DFT results

| Formula | Space group | Functional | Electron effective mass [m_e] |
|---|---|---|---|
| rhombohedral Cu2NbVO6 | R3 | WC | 1.98 |